DFT results

At the PBEsol+D3(BJ) level, Au4In3Sb2Sn3 (#160) shows a density of states within about 0.4 eV of the Fermi energy of 0.437 states/eV per atom.

According to evGW0@r2SCAN, Ag2HgS2SiTe2 (#5) has a computed energy band gap of 1.14 eV.

According to HLE17, C10H14N4NiO10 (P-1) (at 6 GPa) has a largest atomic spin magnetic moment of 1.606 μB.

According to PET-MAD-S 1.6+D3(BJ) (machine-learned potential), WMoAs2Br2 (P3m1) has an E_form of -0.27 eV per atom.

At the r²SCAN level, As3AuCa2Cu4 (#115) (+1.2% biaxial strain parallel to (001)) shows a unit-cell edge length a of 4.196 Å, a lattice parameter c of 10.18 Å, a calculated density of 7.003 g/cc, a nearest-neighbor distance averaged over all atoms of 2.569 Å, a smallest first-neighbour distance of copper of 2.326 Å and a longest center-to-vertex distance in the Cu coordination polyhedron of 2.527 Å.

According to HSE, Nb10W (#12) has a computed energy band gap of 0.00 eV.

According to r²SCAN, Ag2Cu4In3PdSn2 (#6) (+1% strain applied along the [001] axis) has a density of states within about 0.4 eV of the Fermi energy of 0.339 states/eV per atom, an E(ε) − E(0) of 0.118 meV per atom and a σ_uniaxial (tensile > 0) of 0.445 GPa.

At the PET-MAD-S 1.6 (machine-learned potential) level, rhombohedral BiAlO3 (R3c) (-1% biaxial strain in the (11-20) plane) shows an average volume per atom of 10.9 Å³/atom.

According to vdW-DF2, A15 Nb3Si has a density of states within about 0.2 eV of the Fermi energy of 1.376 states/eV per atom.

At the HSE03 level, boron monoselenide (BSe) (#166) (at 3 GPa) shows a computed energy band gap of 2.13 eV.

At the r²SCAN level, a nanosheet of AmIO (remark: doubtful; without LO-TO splitting) shows a maximum zone-center phonon frequency (no LO-TO splitting) of 431 cm^-1.

According to GGA-PBEsol, Hg3CdS2Se2 (Cmm2) has a bulk modulus B of 56 GPa.